Simulation summary

Q: What does harmonic transition-state theory on optB88-vdW//rev-vdW-DF2 give for HCOOH* dissociation to COOH* and H* on the Ru(10$\bar{1}$5) surface with 1.8 preadsorbed EtCp ligands per nm² (1.69 nm² cell) (remark: the same calculation in rev-vdW-DF2 missed its lab check on clean surfaces' barriers; the saddle is mainly another motion than the bond's breaking)?
A: The log10 of the backward rate constant in s⁻¹ (300 °C, per site at unit coverages) is 5.7.

Task: estimate the harmonic transition-state theory on r2SCAN+rVV10//rev-vdW-DF2 result for the surface reaction SiFI3(a) → SiI3(a) + F(a) on the Si termination of hexagonal MoSi2(10-11) (remark: the same calculation in rev-vdW-DF2 missed its lab check on barriers; the surface itself rearranges; an adsorbate has partly split).
Answer: log10 of the backward rate constant in s⁻¹ (300 °C, per site at unit coverages) -6.3

Q: What does harmonic transition-state theory on rev-vdW-DF2 give for the reaction H2O2* → OOH* + H* on Ir(111) precovered with 7.8 CO per nm² (1.03 nm² cell) (remark: this method missed its lab check on clean surfaces' barriers; the layer rearranges into a higher form than its reference, and a lower one may exist; an adsorbed state may be short-lived)?
A: The log10 of the backward rate constant in s⁻¹ (300 °C, per site at unit coverages) is 9.9.

Task: estimate the harmonic transition-state theory on rev-vdW-DF2 result for H$_2$O* → OH* + H* on acac-precovered Mo(110) (2.3 acac/nm²) (1.75 nm² cell, acac: acetylacetonate) (remark: this method missed its lab check on clean surfaces' barriers; the layer rearranges into a lower form than its reference; the layer has a lower arrangement that the search missed; the barrier may be too high, as the path starts above the reactants' lowest state).
Answer: log10 of the backward rate constant in s⁻¹ (300 °C, per site at unit coverages) -1.6